{"compound": "α-cristobalite SiO2(101) with 4.9 single silanols per nm²", "system": "band of the umbrella of CH3 bonded to C (2 modes per cell) at the reacting site after the step O-SiMe3* + AlMe2(OiPr) → O-AlMe(OiPr)* + SiMe4 (earlier: SiMe3(NMe2) binds at O-H and loses NMe2 as HNMe2), 1.6 nm² cell", "method": "rev-vdW-DF2", "remark": "such values missed their lab check in r2SCAN+rVV10; the product may have lower forms", "intensity-weighted ⟨ν̃_harm⟩ [cm⁻¹]": 1355}